DFT results

fluorine substituting for oxygen in amorphous InGaZnO$_4$ generated with a cooling rate of 3 K/ps, O site coordinated by one Zn (1.96 Å), one Ga (2.02 Å) and two In (2.19, 2.26 Å) in the pristine host / r2SCAN (remark: a learned potential made the glass; not checked against measurements; one site in one model; in a larger cell the conduction band may take its electrons) / transition level below conduction band (+1/-1) -0.72 eV